DFT results

According to r²SCAN, NiFe₂O₄ [Imma] has a maximum atomic magnetic moment μ_max of 3.81 Bohr magnetons, a saturation magnetic polarisation Js of 0.32 T and a min(E_non-FM) − EFM of -277 meV per magnetic atom. Experiment gives NiFe2O4 (inverse spinel, Fd-3m) an ordered moment of 4.73 μB (for Fe, octahedral B site, neutron diffraction). Experiment gives NiFe2O4 (spinel, Fd-3m) a saturation magnetisation of 0.339 T (298 K). According to r²SCAN+rVV10, Y₂ZnNiSe₅ [R3m] has a maximum atomic magnetic moment μ_max of 0.88 Bohr magnetons, a saturation magnetic polarisation Js of 0.01 T and an absolute DOS spin polarization at EF of 6 %. At the r²SCAN level, Rh₃F₄ [P-1] (remark: the magnetic order is undecided) shows a maximum atomic magnetic moment μ_max of 0.33 Bohr magnetons, a saturation magnetic polarisation Js of 0.03 T, an absolute DOS spin polarization at EF of 1 % and a min(E_non-FM) − EFM of 1 meV per magnetic atom. At the HSE06+D3 level, Ni2O(SO4)2·9H2O [P1] (remark: the magnetic order is undecided) shows a maximum atomic magnetic moment μ_max of 1.75 Bohr magnetons, a saturation magnetic polarisation Js of 0.14 T and a min(E_non-FM) − EFM of 0.0 meV per magnetic atom. According to r²SCAN, Mn₂ReO₆ [P-31m] has a maximum atomic magnetic moment μ_max of 3.14 Bohr magnetons, a saturation magnetic polarisation Js of 0.00 T, an absolute DOS spin polarization at EF of 0.00 % and a min(E_non-FM) − EFM of -147.1 meV per magnetic atom. At the r²SCAN+rVV10 level, Ru₃Se₅F₂ [Cm] shows a maximum atomic magnetic moment μ_max of 0.63 Bohr magnetons, a saturation magnetic polarisation Js of 0.00 T, an absolute DOS spin polarization at EF of 0.00 % and a min(E_non-FM) − EFM of -8 meV per magnetic atom. At the r²SCAN+U level, CuInO₃ [R3c] shows a maximum atomic magnetic moment μ_max of 0.88 Bohr magnetons, a saturation magnetic polarisation Js of 0.00 T and a min(E_non-FM) − EFM of -176 meV per magnetic atom. At the r²SCAN level, Ni₂Mn₃O₈ [C2/m] shows a maximum atomic magnetic moment μ_max of 2.47 Bohr magnetons, a saturation magnetic polarisation Js of 0.46 T and a min(E_non-FM) − EFM of -91 meV per magnetic atom. According to r²SCAN, Th₂Fe₃Si₄ [Cmcm] has a maximum atomic magnetic moment μ_max of 1.77 Bohr magnetons, a saturation magnetic polarisation Js of 0.00 T, an absolute DOS spin polarization at EF of 0.00 % and a min(E_non-FM) − EFM of -90 meV per magnetic atom. According to r²SCAN, NaCo₂Se₂ [I4/mmm] has a maximum atomic magnetic moment μ_max of 2.19 Bohr magnetons, a saturation magnetic polarisation Js of 0.00 T, an absolute DOS spin polarization at EF of 0.00 % and a min(E_non-FM) − EFM of -8 meV per magnetic atom. According to r²SCAN, CaIrO3F [Pbcn] has a maximum atomic magnetic moment μ_max of 0.57 Bohr magnetons, a saturation magnetic polarisation Js of 0.00 T and a min(E_non-FM) − EFM of -90 meV per magnetic atom. At the HSE level, SmMn₂InSi₂O₁₀ [C2] (remark: 4f moments left out) shows a maximum atomic magnetic moment μ_max of 3.19 Bohr magnetons, a saturation magnetic polarisation Js of 0.00 T and a min(E_non-FM) − EFM of -14 meV per magnetic atom. At the r²SCAN level, ScTaCo₄Al₂ [P4/mmm] shows a maximum atomic magnetic moment μ_max of 1.07 Bohr magnetons, a saturation magnetic polarisation Js of 0.00 T, an absolute DOS spin polarization at EF of 0.00 % and a min(E_non-FM) − EFM of -34 meV per magnetic atom. According to r²SCAN, Ti2CrMn2C2 [I4/mmm] has a maximum atomic magnetic moment μ_max of 2.83 Bohr magnetons, a saturation magnetic polarisation Js of 0.49 T and an absolute DOS spin polarization at EF of 31 %. According to r²SCAN, In2WO3 [Pmmm] has a maximum atomic magnetic moment μ_max of 0.32 Bohr magnetons, a saturation magnetic polarisation Js of 0.00 T, an absolute DOS spin polarization at EF of 0.00 % and a min(E_non-FM) − EFM of -12 meV per magnetic atom. According to r²SCAN, Tb13Cr3Ge2Te12 [P4mm] (remark: 4f moments left out; the magnetic order is undecided) has a maximum atomic magnetic moment μ_max of 3.85 Bohr magnetons, a saturation magnetic polarisation Js of 0.06 T and an absolute DOS spin polarization at EF of 10 %.